| Formula | Case | Theory | Atomic charge of Ir in the first reactant from Hirshfeld population analysis [e] | r(N-O) for the reacting bond of reactant 2 [Å] | Mayer bond order of the second reactant's reacting nitrogen–oxygen bond | q_Hirshfeld(N) at the reaction site in reactant 2 [e] |
|---|---|---|---|---|---|---|
| gas-phase oxygen transfer Ir(hfac)(CO) + N2O → IrO(hfac)(CO) + N2 | hfac: hexafluoroacetylacetonate | ωB97X-D3(BJ) | 0.16 | 1.18 | 1.74 | 0.22 |